crystal & symmetry & system & method & remark & result & experiment \\
\hline
orthorhombic Pt$_{2}$Ge$_{3}$ & Pnma, #62 & - & OFR2 & - & cell volume per atom 17.4 A^3/atom & - \\
triclinic Zr$_{15}$ReO$_{32}$ & P1, #1 & (230) slab & r²SCAN & - & γ$_{surf}$ 1.30 J m⁻² & - \\
orthorhombic MgGeN$_{2}$ & - & carbon substituting for nitrogen & r2SCAN+rVV10, against HSE06's band edges & - & E$_{C}$ − E$_{D}$ 3.53 eV; depth of the impurity acceptor level above the top of the valence band 2.00 eV; deepest defect level measured from the nearest band edge 2.00 eV & - \\
Ba2Mg(PO4)2 & P21/c & - & HSE06 & - & calculated direct band gap 6.52 eV & - \\
monoclinic B$_{16}$Se$_{15}$S & Cm, #8 & - & a fit to the RPA's screening (on r2SCAN's bands) & - & inverse screening length 1.29 Å⁻¹ & - \\
orthorhombic Mg$_{2}$GeSiN$_{4}$ & Pmn2$_{1}$, #31 & manganese substituting for silicon & r2SCAN, against HSE06's band edges & - & E$_{C}$ − E$_{D}$ 2.12 eV; acceptor ionisation energy (E$_{A}$ − E$_{V}$) 2.58 eV; deepest defect level measured from the nearest band edge 1.85 eV & - \\
tetragonal Hf$_{2}$Ge & I4/mcm, #140 & (312) slab & r²SCAN & - & workfunction 3.87 eV & - \\
monoclinic Co$_{5}$Ir$_{2}$ & C2/m, #12 & - & r²SCAN & 57% if the elements aren't told apart & fractional area of the dominant set of symmetry-equivalent faces on the Wulff polyhedron 30 % & - \\
tetragonal LaTh$_{4}$N$_{5}$ & I4/m, #87 & - & r²SCAN & - & calculated band gap E$_{g}$ 0.00 eV & - \\
monoclinic BaSr$_{4}$O$_{5}$ & C2/m, #12 & - & r2SCAN+U & - & cell volume per atom 18.0 A^3/atom & - \\
HgTeSe2 & P21/c & - & HSE06 & - & calculated band gap E$_{g}$ 1.27 eV & - \\
Sc3BO6 & Pnma & - & HSE06 & - & calculated band gap E$_{g}$ 6.11 eV & - \\
cubic CaFe$_{3}$Ti$_{4}$O$_{12}$ & Im$\bar{3}$, #204 & gap: HSE06, wavelength: 589, thickness: 500 & r2SCAN+U with independent particles and HSE06's gap, where absorption reaches 1 per μm & 0.32 eV above the gap & photon energy at α = 1 × 10⁴ cm⁻¹ 2.34 eV & - \\
monoclinic Mo$_{6}$Fe$_{3}$NiN$_{2}$ & P2$_{1}$, #4 & (100) slab & PET-MAD & - & E$_{ads}$(NH$_{3}$, molecular) (MLIP energies and geometries) -1.23 eV & - \\
YZr2N3 & I4/mmm & interstitial Cu & r²SCAN & - & binding energy of a single interstitial Cu atom -6.00 eV; ΔV on adding one Cu atom 16.8 Å3; Δμ$_{tot}$ of the cell upon incorporation of a single Cu atom 0.00 μ_B & - \\
monoclinic Zr$_{4}$BN & P2/m, #10 & (001) slab & the study of adsorption in BEEF-vdW (on RPBE's structures) & - & standard deviation of the hydrogen adsorption energy over the BEEF-vdW ensemble 0.12 eV; standard deviation σ$_{BEEF}$ of the binding energy of adsorbed OH 0.35 eV; BEEF-vdW error estimate for the adsorption energy of H relative to that of OH 0.24 eV & - \\
trigonal MgNi$_{2}$F$_{6}$ & P$\bar{3}$1m, #162 & - & r²SCAN & - & formation energy from the elements -2.77 eV/atom & - \\
RbGaTe2 & I4/mcm & - & r2SCAN+rVV10 & - & calculated density 5.08 g cm⁻³; formation energy ΔE$_{cp}$ relative to the most competing phases -56 meV atom⁻¹; E$_{coh}$ 3.06 eV/atom & - \\
monoclinic Y$_{7}$Cu$_{16}$IrO$_{32}$ & C2, #5 & - & r2SCAN+U & - & incompressibility 166 GPa & - \\
TiMnSi2 & Pbam & (021) surface & r²SCAN & - & γ$_{surf}$ 1.95 J m⁻² & - \\
monoclinic CaCoSi$_{2}$O$_{6}$ & C2/c, #15 & - & r2SCAN+U & - & calculated density 3.75 g cm⁻³; formation energy ΔE$_{cp}$ relative to the most competing phases -9 meV atom⁻¹ & - \\
orthorhombic PrBeN & Cmcm, #63 & - & r2SCAN+rVV10 & - & formation energy from the elements -1.10 eV/atom & - \\
RbMo3Se3 & P63/m & - & r²SCAN & - & formation energy from the elements -0.85 eV/atom & - \\
CoAs2 & P21/c & - & HSE06 & - & calculated band gap E$_{g}$ 0.28 eV & band gap 0.35 eV (thermal gap, approximate) \\